Simulation summary

crystal  symmetry  system  method  remark  result  measured
SnSi2As4  P-42m  In substituting for Sn, 1 in 4  HSE06  doubtful: it includes the strain energy of another functional's geometry  substitutional energy 0.18 eV  -
SiO2  I-42d  -  HSE06  -  computed max. energy gap near E_F 7.713 eV; computed HOMO-LUMO gap 7.713 eV  SiO2 (amorphous, fused silica): band gap = 9.0 eV (298 K)